Calculated properties

Task: estimate the HSE06 result for a Si dangling bond (backed by two Si and one Ge, a model of the Pb1 centre) near the interface of SiO₂ on Si₀.₇₅Ge₀.₂₅(001) strained to the silicon lattice (1.0 Å into the Si0.75Ge0.25 from interface 1, total charge +1, reaction: Si-F → bare Si + F in a nearby bond) (remark: one path at one site in one model; the bonds that change differ from those named; not checked against measurements).
Answer: E_‡ relative to the neutral passivated site and a separate hole at the Si₀.₇₅Ge₀.₂₅ VBM 2.33 eV